Computed values

DFT (r2SCAN) predicts that Sn3GeSi8 [C2] has a calculated E_gap of 0.49 eV. PBE0@PBE gives GaAlB2N4 [P3m1] a calculated E_gap of 5.58 eV. HSE06@PBE predicts that a sheet of InGaSeTe [Cm] (1 layer) has a calculated E_gap of 1.81 eV. hybrid DFT (HSE06) predicts that a (001) slab of silica (SiO2) (approx. thickness 8 Å, Sn instead of the outermost Si) has a calculated E_gap of 1.62 eV.